First-principles data

At the HISS level, NiBa2 (space group R-3m) shows a volume of 44.1 Å³/atom. According to rVV10, TaNaOCl4 (space group C2) (-1.6% biaxial strain in the (100) plane) has a volume of 22.0 Å³/atom.